Computed values

## Mg2HgZn2S5 (space group R3m)
r2SCAN results
atomic volume: 22.0 Å3/atom

## Nb4Mo3Pt (space group Pmmm)
rev-vdW-DF2 results
atomic volume: 16.6 Å3/atom

## VCuNi (space group P-6m2)
PET-OMat-S (machine-learned potential) results
atomic volume: 12.0 Å3/atom

## Ga4P2AsSb (space group P3m1)
GFN1-xTB (tight binding) results
atomic volume: 24.3 Å3/atom

## Hf5Zn (space group P-62m)
OFR2 results
atomic volume: 20.4 Å3/atom

## Ti2CN4 (space group P-3m1)
PBEsol results
atomic volume: 10.3 Å3/atom

## Zr2Ir (space group I4/mcm)
r2SCAN+SOC results
atomic volume: 20.4 Å3/atom

## TiAl5 (space group C2/m)
HSE12s results
atomic volume: 16.1 Å3/atom